Calculated properties

Compound, Symmetry, Theory, Result
MgSnF6, Fm-3m, r²SCAN, electron effective mass m* 0.63 m_0
ordered Mg0.25Hg0.5Zn0.25Te, R3m, PET-OMat-S (machine-learned potential), volume per atom 34.4 Å³ per atom